Formula; Symmetry; Case; Method; Surface energy [J/m2]
BaNi2P2; I4/mmm; (001) surface, terminated by half a layer of Ba, with P beneath; r2SCAN; 0.78
Ba2S4Ti; Pnma; (001) surface, Ba-terminated, with 2 S beneath; r2SCAN+rVV10; 0.42
tin diselenide (SnSe2); R-3m; (0001) surface, Se-terminated, with Sn beneath; r2SCAN+rVV10; 0.13
Ge2Ni2Sr; I4/mmm; (101) surface, Ge-terminated, with Ni beneath; r2SCAN; 1.04
Ni2PSn; Pnma; (001) surface, terminated by Ni (out of 4 Ni), with SnP, 3 Ni (out of 4 Ni) and SnP beneath; r2SCAN; 1.52
C16H12MnN2O4; P-1; (011) surface, NH-terminated, with H (out of CH), C, C, 2 C (out of C2H) and H beneath; r2SCAN+rVV10; 0.32
MnP-type zirconium monotelluride; -; (101) surface, Te-terminated, with Te and 2 Zr beneath; r2SCAN; 0.72
GePd3Sr2; R-3m; (0001) surface, terminated by half a layer of Ge, with Sr beneath; r2SCAN; 0.65
CdNi4Tm; F-43m; (100) surface, terminated by half a layer of Cd, with 2 Ni beneath; r2SCAN; 1.98
La5Pd2O12; C2/m; (11-2) surface, ending in O over PdO4, O and 5 La; r2SCAN; 0.81
AgBiS4Zr; Imma; (011) surface, terminated by half a layer of Bi, with Ag beneath; r2SCAN; 0.31
K3BAs2; C2/c; (11-1) surface, ending in K over As; r2SCAN+rVV10; 0.30
ThCr2Si2-type Ir2Si2Tb; -; (103) surface, Ir-terminated, with Si beneath; r2SCAN; 1.88
Ca2O4V; Pbam; (010) surface, CaO-terminated, with O beneath; r2SCAN+U; 1.45
Ba3O9SrTa2; P-3m1; (0001) surface, terminated by half a layer of Sr, with Ba beneath; r2SCAN; 1.01
β-LiAl; Fd-3m; (111) surface, ending in Li over Al; r2SCAN; 0.74